{"formula": "intermediate of the gas-phase ligand exchange Ni(acac)2 + AlH3 → NiH(acac) + AlH2(acac)", "case": "triplet, with both the old and the new bonds; acac: acetylacetonate", "xc": "ωB97X-D3(BJ)", "length of the extra nickel-aluminum bond connecting the two reaction partners [Å]": 2.69, "Ni-Al MBO (additional reactant–reactant bond)": 0.24, "Σq_Hirshfeld (atoms of reactant 1) [e]": 0.13, "integrated spin density on the atoms of reactant 1": 1.93}